DFT results

CdCs₃Cl₅ (I4/mcm), neutral Va(Cd), 36-atom supercell, elemental reference states by r2SCAN → ΔE_f 5.39 eV
SnBaO₃ (P4/mmm), neutral Va(O) (site 1 of 2), 30-atom supercell at -3% equibiaxial strain parallel to (001), pure elements as reservoirs by r²SCAN+D3(BJ) (remark: doubtful: it includes the strain energy of another functional's geometry) → ΔE_f 4.56 eV
Nb₂Ti₅C₆N (P1), neutral N(C) (site 4 of 6), 28-atom supercell, elemental reference states by r2SCAN → ΔE_f -1.56 eV
PdLi₂Br₆ (P-31m), neutral Hᵢ, 27-atom supercell, elemental reference states by LDA (remark: doubtful: it includes the strain energy of another functional's geometry) → ΔE_f 0.01 eV
GaPd₂Mg (P4/mmm), neutral Mg(Pd), 32-atom supercell, elemental reference states by r²SCAN+rVV10 → ΔE_f 1.30 eV
Ca3Ni2Zn2Sb4 (P-3m1), neutral Sb vacancy (4-fold site), 33-atom cell, from the pure elements by r2SCAN → ΔE_f 1.66 eV
CuPt₅Mg₂ (I4/mmm), neutral Va(Mg), 32-atom supercell, elemental reference states by mBEEF (remark: doubtful: it includes the strain energy of another functional's geometry) → ΔE_f 3.67 eV
GaAl5N6 (Amm2), neutral N vacancy (site 2 of 6), 48-atom cell, from the pure elements by SCAN+rVV10 (remark: doubtful: it includes the strain energy of another functional's geometry) → ΔE_f 6.05 eV
NbMoVS₆, neutral Va(S) (next to 1 Mo and 2 Nb) in a sheet, 27-atom supercell, elemental reference states by r²SCAN+rVV10 → ΔE_f 3.04 eV
SrRhGa3 (I4mm), neutral Ga vacancy (5-fold site), 25-atom cell, from the pure elements by rev-vdW-DF2 (remark: doubtful: it includes the strain energy of another functional's geometry) → ΔE_f 1.59 eV
Sb₆SSe₃Te₅ (P1), neutral Teᵢ, 30-atom supercell, elemental reference states by rVV10 → ΔE_f 1.68 eV
TcSrO₃ (Imma), neutral Va(O) (6-fold site), 30-atom supercell, elemental reference states by HSE06 (remark: doubtful: it includes the strain energy of another functional's geometry) → ΔE_f 3.99 eV
GeSiC (P-3m1), neutral Si(Ge), 24-atom supercell, elemental reference states by r2SCAN → ΔE_f -0.46 eV
Sn2GeSi3N8 (R3m), neutral Sn vacancy (4-fold site), 28-atom cell, from the pure elements by LDA (remark: doubtful: it includes the strain energy of another functional's geometry) → ΔE_f 7.78 eV
WV₂ (Fd-3m), neutral Va(V), 24-atom supercell, W-rich conditions by PBEsol → ΔE_f 2.76 eV
Ni₂FeS₄ (I4₁/amd), neutral Va(S), 28-atom supercell, elemental reference states by PBEsol → ΔE_f 2.66 eV
W₈NbTa₃ (P3m1), neutral Nb(Ta) (next to 8 W), 36-atom supercell, elemental reference states by SevenNet-l3i5 (machine-learned potential) → ΔE_f 0.18 eV
CaMg2Ti2O7 (Imm2), neutral Ti interstitial, 24-atom cell, from the pure elements by r²SCAN+rVV10 → ΔE_f 1.02 eV
AgAu₃Sr₂ (Cm), neutral Va(Sr) (site 2 of 2), 24-atom supercell, elemental reference states by r2SCAN → ΔE_f 2.98 eV
Zn₆Cd₂S₅Se₃ (P3m1), neutral Va(S) (site 3 of 5), 48-atom supercell, elemental reference states by PET-OMat-S+D3(BJ) (machine-learned potential) → ΔE_f 3.88 eV
IrTi₃ (Fm-3m), neutral Va(Ti) (next to 8 Ti), 32-atom supercell, Ir-rich conditions by r2SCAN → ΔE_f -0.37 eV
Ti4Pd4Zn (I4/mmm), neutral Zn-on-Ti antisite, 27-atom cell, from the pure elements by vdW-DF2 (remark: doubtful: it includes the strain energy of another functional's geometry) → ΔE_f -0.03 eV
AuNiV₂ (P4/mmm), neutral vanadium-on-Ni antisite, 32-atom supercell, elemental reference states by r2SCAN (remark: doubtful: the cells may be in different spin or electronic states, so their differences needn't come from the stated change) → ΔE_f 0.37 eV
NiPdCo₂ (P-6m2), neutral Ni(Pd), 36-atom supercell, elemental reference states by r2SCAN → ΔE_f -0.37 eV
Ti2WMoTe8 (P-6m2), neutral Te vacancy (site 1 of 4), 48-atom cell, from the pure elements by HSE06 (remark: doubtful: it includes the strain energy of another functional's geometry) → ΔE_f 1.04 eV
ZnSn₂Mg₃O₆ (Pm), neutral Va(Sn) (site 1 of 2), 24-atom supercell, elemental reference states by MACE-MPA-0+D3(BJ) (machine-learned potential) → ΔE_f 1.24 eV
TiCu4ZnAl2 (P4/mmm), neutral Al vacancy (next to 8 Cu and 4 Ti), 32-atom cell, from the pure elements by r²SCAN+D3(BJ)-ATM (remark: doubtful: it includes the strain energy of another functional's geometry) → ΔE_f 2.89 eV
Sn₇Rh₃ (Im-3m), neutral Va(Sn) (4-fold site), 40-atom supercell, Rh-rich conditions by r2SCAN (remark: doubtful) → ΔE_f 0.04 eV
Ir₇Y₃B₂ (C2/m), neutral Va(Y) (20-fold site), 36-atom supercell, elemental reference states by r2SCAN → ΔE_f 4.44 eV
Al₅Ga₃P₄As₄ (R3m), neutral As(Ga) (next to 1 As and 3 P), 48-atom supercell, elemental reference states by PBEsol → ΔE_f 2.16 eV
Cr₂Ba₃S₆ (R-3c), neutral Va(Cr) (site 2 of 2), 44-atom supercell, elemental reference states by HSE06 (remark: not the ground state; doubtful: it includes the strain energy of another functional's geometry) → ΔE_f 6.97 eV
NbOBrI₂ (C2), neutral Va(O), 30-atom supercell, elemental reference states by r²SCAN+D3(BJ)-ATM (remark: doubtful: it includes the strain energy of another functional's geometry) → ΔE_f 4.93 eV